Calculated properties

1. BaMg2S3 [Immm]: DFT-HSE06 computed smallest direct gap 3.197 eV
2. gamma-Si3N4 [Fd-3m, #227], +3% [111] uniaxial strain: DFT-r2SCAN energy relative to the unstrained cell 17.20 meV/atom, uniaxial stress, positive in tension 22.27 GPa
3. Ti2PdTe3Se3 [R3, #146]: vdW-DF-cx (remark: doubtful: the gap is so narrow that the bands may be crossed or inverted) computed band gap 0.04 eV
4. In2Al5As6Sb [R3m, #160], biaxial ε∥ = -2.25%, (0001) plane: MACE-MPA-0+D3(BJ) (machine-learned potential) (remark: without LO-TO splitting) top optical phonon 366 cm-1